DFT results

When Sr2Ir2Si in C2/c is calculated with DFT (r2SCAN), the unit cell dimension a is 9.859 Å, the b is 6.190 Å, the c-axis length is 7.442 Å, the mass per unit volume is 8.731 g/cm³, the mean NN distance is 2.699 Å and the lattice parameter β (conventional cell) is 100.1 deg.

When a neutral Mo antisite on the Te site (Mo$_{\mathrm{Te}}$) (next to 3 Mo) in WMo$_{3}$S$_{4}$Te$_{4}$ in Pmm2, orthorhombic (24-atom cell, from the pure elements) is calculated with r²SCAN+rVV10, the defect formation enthalpy ΔH$_{f}$ is 4.43 eV.

When Ir on the Ag site (Ir$_{\mathrm{Ag}}$) in β-silver aluminate (1 in 8) is calculated with DFT (PBEsol), the substitution energy E$_{sub}$ is 2.71 eV.

We ran TASK on a neutral P vacancy in Ca3AsP2 in P-62m (36-atom cell) and found that its total spin moment m$_{s}$ of the cell is 1 μ_B and its highest spin moment of any atom is 0.038 μ_B.